Simulation summary

We ran r2SCAN+rVV10 on rev-vdW-DF2 geometries on an ordered monolayer of the carboxylic acid C8H8O2 (R-COOH → RCOO* + ½ H2, R = benzyl) on bare Ta(110) (3.72 molecules per nm², 2 per cell) (remark: not checked against measurements; a carboxylate has bent over, and binds through its carbon too) and found that its reaction energy per molecule relative to the uncoated surface and gas-phase molecules (negative = favorable) is -4.30 eV.
We ran r2SCAN+rVV10 on a short-circuited metal-insulator-metal stack (metal: Mo(110), insulator: wurtzite Al0.67Sc0.33N(0001)) (8 cation planes thick, ordered alloy with zigzag chains of the rarer cation, bcc Mo strained to fit the film, abrupt single-domain model, with W in place of the metal of the electrode's first plane at its top interface, polarized toward the top interface, planes counted from the interface that the polarization points away from) (remark: not checked against measurements) and found that its average cation Bader charge in cation layer 1 is 2.18 e, its average cation Bader charge in cation layer 2 is 2.23 e, its average cation Bader charge in cation layer 3 is 2.23 e, its average cation Bader charge in cation layer 4 is 2.23 e, its average cation Bader charge in cation layer 5 is 2.23 e and its average cation Bader charge in cation layer 6 is 2.23 e.
We ran r2SCAN-D4//ωB97X-D3(BJ) on the TaI5···CH3SH precursor complex on the gas-phase protolysis pathway to Ta(CH3S)I4 + HI (spin-zero state) (remark: not checked against measurements) and found that its ΔH(298 K) relative to separated reactants is -61.8 kJ/mol.
When P-for-Al substitution at the CSL interface of RuAl(110) and WC-type TaN(0001) (Ta-terminated) (Γ = 1/1.51 atoms/nm², 6:10 interface supercell, twisted by 24.7°, TaN lattice strained 1.6% and -0.5%) is calculated with r2SCAN (remark: not checked against measurements; an idealized interface, with no sites tried inside the TaN), the energy of the solute at its most stable segregation site minus that on a substitutional site in bulk RuAl is -0.65 eV.
We ran harmonic transition-state theory on r2SCAN+rVV10//rev-vdW-DF2 on MoO(OH)I2* dissociation into MoOI2* and OH* on Mo(111) (remark: the same calculation in rev-vdW-DF2 missed its lab check on barriers) and found that its log₁₀ of the forward rate constant kf (s⁻¹) at 200 °C is 9.7, its log₁₀ of the forward rate constant kf (s⁻¹) at 300 °C is 10.4 and its log₁₀ of the forward rate constant kf (s⁻¹) at 400 °C is 10.9.
When Ge-H bond breaking of GeH(SiH3)2-H, modeling SiGe, by water with the help of H3PO4 in aqueous medium (3 additional explicit water molecules, 1 M etchant, direct pathway without adduct formation) is calculated with PBE0-D3(BJ)/SMD//B3LYP-D4 (remark: this method missed its lab check), the Gibbs energy change ΔG for forming the prereaction complex from the separated reactants at 25 °C is 31.3 kJ/mol, the transition-state Gibbs energy with respect to the separated reactants at 25 °C (Ge-O bond forming, Ge-H bond breaking, hydrogen transfer) is 146.4 kJ/mol and the ΔG(separated reactants → product complex) at 25 °C is 38.8 kJ/mol.
When substitutional Co on the Sc site at the Σ5 (310)[001] symmetric tilt grain boundary in L1₂-ordered Al3Sc (one segregated atom for every 1.06 nm² of boundary) is calculated with r2SCAN (remark: not checked against measurements; the solute relaxes over 1 Å off that site), the energy of the solute at its most stable segregation site minus that on a substitutional site in bulk Al3Sc is -1.58 eV.
We ran BEEF-vdW + harmonic transition-state theory on rescaled rev-vdW-DF2 geometries and vibrations on outward diffusion of Cl at the Al-terminated θ-CuAl2(001) surface (1.4 Cl atoms/nm², from its most stable site 2.15 to 5 Å deep to that up to 2.15 Å deep) (remark: not checked against measurements; metastable, as a structure with a displaced host atom lies lower) and found that its decimal logarithm of the rate constant k in reciprocal seconds at 200 °C is 6.5, its decimal logarithm of the rate constant k in reciprocal seconds at 300 °C is 7.6 and its decimal logarithm of the rate constant k in reciprocal seconds at 400 °C is 8.3.
We ran r2SCAN with semicore states on an O atom (bonded to 4 In at 2.09 to 2.27 Å) in non-crystalline In–Ga–Zn oxide with [In]:[Ga]:[Zn] = 4:1:1 (quenched, defect-free, sample ID 7) (remark: such values missed their lab check; a learned potential made the glass) and found that its ¹⁷O quadrupole coupling C_Q (eQV_zz/h) is -1.53 MHz.
When a C atom (in C9H24HfN3; bonded to 3 H and N; one of 3 alike) of the adsorbed product of the step O-H* + Hf(NEtMe)4 → O-Hf(NEtMe)3* + HNEtMe on hydroxyl-terminated alpha-Al2O3(0001) with 5.1 terminal and 5.1 bridging OH groups per square nanometer (adsorption density 0.73 nm⁻²) is calculated with PBEsol ΔSCF on r2SCAN+rVV10 geometries (remark: not checked against measurements; the product may have lower forms), the carbon 1s core-electron binding-energy shift relative to C bonded to 3 H and N in gaseous Hf(NEtMe)4, averaged over 4 such atoms is -0.48 eV.
When an ordered monolayer of the carboxylic acid C12H24O3 (R-COOH → RCOO* + H*, R = 11-hydroxyundecyl, H* on a surface anion) on uncovered (110) surface of TiO2 with the rutile structure (molecular coverage 5.23 nm⁻², 2 per periodic cell) is calculated with BEEF-vdW on rev-vdW-DF2 geometries (remark: this kind of calculation missed its lab check; sensitive to the slab's thickness; such changes were mostly too negative; not every molecule is bonded to the surface; protons moved, so the layer isn't quite the equation's product), the surface-dipole contribution to the work function change on coating (vacuum-level step, no band bending) is -2.41 eV.
We ran r2SCAN with half a core hole on an O atom (neighbours Ga at 1.83 Å (which has 4 O), Ga at 1.84 Å (4 O), Zn at 2.02 Å (5 O)) in amorphous Ga-Zn-O with Ga:Zn = 5:1 (defect-free, melt-quenched sample 7, broadened by 1 eV, energy scale aligned to the experimental peak of ZnO) (remark: not checked against measurements; a learned potential made the glass) and found that its σ_peak (O K-edge absorption, 1st of 3 peaks) is 1.23 Mb, its absolute height of the 2nd of 3 peaks in the oxygen K-edge absorption spectrum is 0.68 Mb and its oxygen K-edge X-ray absorption cross section at peak 3 of 3 is 0.50 Mb.
We ran HSE06 on r2SCAN geometries on an H atom (neighbours In at 1.80 Å (which has 4 O), In at 2.33 Å (5 O); nearest O at 2.49 and 2.53 Å) at an O vacancy holding one H (charge 0; as H on metal; the missing O was bonded to 1 In and 2 Ga; nearest metals Ga at 1.7 Å, In at 1.9 Å, Ga at 2.3 Å, Ga at 3.3 Å and In at 3.4 Å) in amorphous In-Ga-O with In:Ga = 1:5 (remark: a learned potential made the glass; this form is never the stable one in HSE06) and found that its s-projected atomic spin population (PAW sphere) is 0.068 electrons.
When the band of the Si-O stretch of OH bonded to Si (mixed with the bend of OH bonded to Si; motion of the slab's own bonds; the higher in wavenumber of 2 such; 6 modes per cell) at the reacting site before the step O-HfCl3* + Me2NNH2 → O-HfCl2(NHNMe2)* + HCl (earlier: HfCl4 binds at O-H and loses Cl as HCl) on Q³ α-cristobalite SiO2(101) surface (4.9 SiOH nm⁻²) (computational cell 1.6 nm² in area) is calculated with r2SCAN+rVV10 (remark: such values missed their lab check in r2SCAN+rVV10), the ω_harm (intensity-weighted mean) is 941 cm^-1 and the harmonic frequency of the deuterated isotopologue (D replacing H) is 888 cm^-1.
When the first transition state in the aqueous cleavage of the Si-H bond of SiH3-H by F⁻ with NH4⁺ (3 further explicit waters, etchant at 1 mol/L, its parts already together, associative path; at this point: Si-F forms) is calculated with B3LYP-D4/C-PCM, the interatomic distance r(Si-H) for the bond to the departing group is 1.484 Å, the imaginary frequency magnitude is 94 cm^-1, the Si-F distance (forming bond) is 2.167 Å and the angle of the bond being formed to the leaving-group bond is 81 deg.
We ran HSE06 on r2SCAN geometries on a Ga atom (neighbours O at 1.82, 1.82, 1.90 and 1.95 Å; nearest metal Ga at 2.79 Å; 1.64 Å from the defect) at an O vacancy (charge +2; the missing O was bonded to 2 In, 1 Ga and 1 Zn; nearest metals Ga at 1.6 Å, Zn at 1.9 Å, In at 2.5 Å, In at 2.7 Å and In at 3.3 Å) in amorphous In-Ga-Zn oxide (In:Ga:Zn = 2:1:2) (remark: such values missed their lab check; a learned potential made the glass; includes a lasting rearrangement of the glass) and found that its ⁷¹Ga quadrupole coupling constant (C_Q) is -20.3 MHz and its EFG tensor asymmetry is 0.76.
We ran ωB97M-V//ωB97X-D3(BJ) on the gas-phase dissociation Zr(NMe2)4⁺ → Zr(NMe2)3 + NMe2⁺ (rearranged) (remark: not checked against measurements) and found that its D(0 K) is 2.75 eV.
When Re at the Ca position in fluorite CaF2 is calculated with r2SCAN with HSE06 band edges (remark: a further charge may be stable), the lower limit of the stable charge states is -4 e.
We ran HSE06 on r2SCAN geometries on a Ga atom (bonded to 5 O; 3.22 Å from the defect) at an O vacancy with one H 3.5 Å away (charge -1; as H on metal; the missing O was bonded to 1 In and 2 Ga; the metals nearest to the vacant site are In at 1.5 Å, Ga at 1.7 Å, In at 2.6 Å, Ga at 2.9 Å and Ga at 3.2 Å) in amorphous In-Ga-Zn oxide (In:Ga:Zn = 1:2:1) (remark: such values missed their lab check; a learned potential made the glass; metals trap two of the electrons, and in HSE06 such forms are almost never as stable as charge +1) and found that its ⁷¹Ga quadrupole coupling constant (C_Q) is 6.2 MHz.
We ran r2SCAN on an O atom (bonded to 2 Ga and 1 Zn; 3.62 Å from the defect) at an O vacancy holding one H (charge -1; as H on metal; the missing O was bonded to 2 Ga and 1 Zn; nearest metals Ga at 1.7 Å, Zn at 2.0 Å, Ga at 2.5 Å, Zn at 3.0 Å and Ga at 3.1 Å) in amorphous Ga-Zn-O with Ga:Zn = 2:1 (remark: such values missed their lab check; a learned potential made the glass; metals trap two of the electrons) and found that its ¹⁷O quadrupole coupling C_Q (eQV_zz/h) is 6.31 MHz and its EFG tensor asymmetry is 0.38.
We ran r2SCAN+rVV10 on a free-standing (111) slab of polar orthorhombic (Pca21) HfO2 with 2 cation layers (polar axis: c, supercell: 1x2, area: 90 Å², O²⁻ moved from − face to + face: 1 per supercell, face signs: as-cut polarization) (remark: not checked against measurements; the film left that phase as it relaxed, and what it became depends on the search) and found that its excess normal force per unit width per face along the 7.11 Å cell edge (positive in tension) is 3.16 N/m, its excess stress per surface transverse to the 7.11 Å cell edge (positive values tensile) is 2.16 N/m and its excess shear stress per face along the 7.11 Å cell edge (absolute value) is 0.89 N/m.
We ran r2SCAN-D4/SMD//B3LYP-D4 with no outer waters on the binding of C2H4O2 to [B(C2H3O2)(OH)2] in water to give [B(C2H3O2)2(OH)(H2O)] (ligand, in any protonation state: acetate) (remark: not checked against measurements, and ωB97M-V/SMD's mean absolute error on binding constants is 9.3 log units) and found that its log10(Keq) at T = 25 °C is -6.5.
We ran r2SCAN on an O atom (neighbours Ga at 1.86 Å (which has 5 O), Zn at 1.88 Å (3 O), In at 2.05 Å (5 O); 3.65 Å from the defect) at an O vacancy holding one H (charge +1; as H on metal; the missing O was bonded to 1 Ga and 3 Zn; nearest metals Ga at 1.8 Å, Zn at 2.1 Å, Zn at 2.4 Å, Zn at 2.5 Å and In at 3.2 Å) in amorphous In-Ga-Zn oxide (In:Ga:Zn = 3:2:1) (remark: not checked against measurements; a learned potential made the glass; without the cell's charged background, about 0.2 eV higher per unit of positive charge; with the core hole its sign may differ) and found that its initial-state O 1s core-level binding energy shift relative to the O average in the defect-free film is 0.30 eV and its initial-state O 1s core-level shift (CLS) from the same atom's binding energy in the pristine structure is 0.31 eV.
When 4H-SiC (P63mc) with V on 2.78% of the Si sites (1.3×10²¹ cm⁻³) (periodic array of neutral dopants, site beside 4 C (quasi-cubic), at the undoped r2SCAN lattice, site symmetry m, no spin-orbit coupling) is calculated with TASK on r2SCAN geometries (remark: not checked against measurements; another form is close in energy, and other methods may prefer it), the theoretical average energy of the lowest in-gap majority-spin V d state, referenced to the valence band maximum is 1.30 eV, the theoretical bottom of the lowest majority-spin V d level in the gap (above the valence band edge) is 1.22 eV, the theoretical lowest majority-spin V d defect level in the band gap, top relative to the VBM is 1.37 eV, the occupation of the lowest V d gap level in the majority-spin channel is 100 % and the share on V of the lowest majority-spin V d level in the gap is 82 %.